Calculated properties

Si(OEt)4 adsorbed on fluorinated bixbyite Y2O3(111), with 3.1 bridging F per nm², undissociated, 0.52 molecules/nm²
functional: r²SCAN+rVV10
shortest bond from adsorbate O to surface Y: 2.37 Å
shortest bond from adsorbate Si to surface O: 1.68 Å
largest change in Si-O bond length on adsorption: 0.176 Å